With r²SCAN, we obtain for ordered In₀.₅Ga₀.₅As [R3m] (in the InGaP₂ lattice) a ⟨dNN⟩ of 2.430 Å and a mean As-site bond distance (CN = 4) of 2.464 Å.
With r²SCAN, we obtain for AlGa₃N₃Sb [Cm] (+2.4% biaxial (001) strain at constant perpendicular cell length) a ⟨dNN⟩ of 2.057 Å, a minimum distance from Sb to its nearest neighbors of 2.488 Å and a maximum first-shell Sb–neighbour separation r_max of 2.526 Å.
Calculations on tetragonal Pt₂Si (+2.4% biaxial (100) strain at constant perpendicular cell length) with r²SCAN yield a ⟨dNN⟩ of 2.497 Å, a minimum distance from Si to its nearest neighbors of 2.497 Å and a maximum first-shell Si–neighbour separation r_max of 2.527 Å.
With r²SCAN, we obtain for Ti₂MgB₆ [P6/mmm] (in the MgSc₂B₆ lattice) a ⟨dNN⟩ of 2.018 Å and a mean Ti-site bond distance (CN = 12) of 2.512 Å.